Simulation summary

r2SCAN gives a Te atom occupying a Br lattice site in Br₂H₄MnO₂ in C2/m (site fraction 1/8) (remark: not the ground state) a total spin magnetic moment of the cell of 19 Bohr magnetons and a maximum site-projected spin moment of 4.351 Bohr magnetons.